crystal  space group  theory  result
ZnVTeO6  C2/c  DFT-r2SCAN  mean local plus induced spin moment per V atom 1 μ_B
MnNbO4  I-4m2  DFT-r2SCAN  mean local plus induced spin moment per Mn atom 3.99 μ_B
ZnScCrO4  Imma  r2SCAN+U  mean local plus induced spin moment per Cr atom 3 μ_B
SrNiF5  P212121  r2SCAN+U  mean local plus induced spin moment per Ni atom 1 μ_B